Computed values

Q: What does LAK on r²SCAN geometries give for an O atom (bonded to 2 In and 2 Zn at 1.86 to 2.22 Å) in amorphous InGaZnO4 (cooled at 3 K/ps) (defect-free, quenched sample 2) (remark: such values missed their lab check; a learned potential made the glass)?
A: The ¹⁷O quadrupolar coupling constant C_Q is -2.25 MHz.